r2SCAN on r2SCAN+rVV10 geometries run on dehydrated amorphous SiO2 with strained, exposed Si sites and 1.4 free OH/nm², C atom (in C3H7O; bonded to 3 H and C; one of 2 alike) of reacted iPrOH (split into C3H7O (on Si) and H (on O)), surface coverage 0.69 nm⁻² (remark: one small patch, and a learned potential made the glass; the surface is metastable, as it has a lower form; other products may be lower) finished: ground-state Bader charge of C = 0.05 e, Bader charge of C with the core hole (hole charge included) = -1.11 e, core-hole-induced increase in the adsorbate's Bader electron count (overestimates CT) = 0.07, range of initial-state C 1s core-level shifts among like atoms (max − min) = 0.28 eV